DFT results

We ran DFT-PBEsol on CsNaTe (space group P-6m2) and found that its formation energy from the elements is -0.9 eV/atom.
When In3Al4As7 (space group R3m) is calculated with vdW-DF-cx (remark: doubtful: it includes the strain energy of another functional's geometry), the formation energy from the elements is -0.3 eV/atom.